Computed values

Within hybrid DFT (HSE06), CuPtF6 (P-1) is found to have a calculated minimum direct band gap of 3.22 eV and a calculated Eg^SOC of 3.23 eV. rhombohedral Ag2AlMg4 (R-3m) was studied in DFT (r2SCAN), where its ε″ (interband, 3 eV) equals 7.6 and its ε″ (interband, 5 eV) equals 1.5. monoclinic Ge5Mn6 (C2/m) was studied in DFT (r2SCAN), where its number of electrons in occupied 3d states per Mn atom equals 5.7, its manganese 3d band centre (filled states only, Fermi level at zero) equals -2.86 eV, its number of electrons in occupied 4s states per Ge atom equals 1.5, its germanium 4s band centre (filled states only, Fermi level at zero) equals -9.03 eV, its number of electrons in occupied 4p states per Ge atom equals 3.1 and its germanium 4p band centre (filled states only, Fermi level at zero) equals -3.62 eV. CrWO3 (P21/c) was studied in hybrid DFT (HSE06), where its calculated minimum direct band gap equals 1.36 eV. Within DFT (r2SCAN), orthorhombic Rh2Sr2Zn (Immm) is found to have a Vzz at the Sr nucleus of -6.43 ×10²¹ V/m², an EFG asymmetry (Sr) of 0.59, a magnitude of the Sr quadrupole coupling constant of 47.4 MHz, a highest pure quadrupole resonance frequency of strontium of 7.68 MHz, a Vzz at the Rh nucleus of -9.04 ×10²¹ V/m² and an EFG asymmetry (Rh) of 0.37. Within DFT (r2SCAN), LaZrNbN3 (P21/m) is found to have a magnitude of the Zr quadrupole coupling constant of 19.6 MHz, a highest pure quadrupole resonance frequency of zirconium of 5.66 MHz, a Vzz at the Nb nucleus of 1.58 ×10²¹ V/m², an EFG asymmetry (Nb) of 0.80, a magnitude of the Nb quadrupole coupling constant of 12.3 MHz and a highest pure quadrupole resonance frequency of niobium of 1.93 MHz. Within r2SCAN+U, monoclinic Cr2Eu2O7 (C2/m) is found to have a Eu 5d partial density of states at the Fermi level per eV per Eu atom of 0.081, a Eu 4f partial density of states at the Fermi level per eV per Eu atom of 2.77, a Cr 3d partial density of states at the Fermi level per eV per Cr atom of 0.78 and an O 2p partial density of states at the Fermi level per eV per O atom of 0.25. rhombohedral Au2La2Ni15 (R-3m) was studied in DFT (r2SCAN), where its avg. Bader charge (La) equals 1.51 e, its avg. Bader charge (Ni) equals -0.14 e and its avg. Bader charge (Au) equals -0.50 e.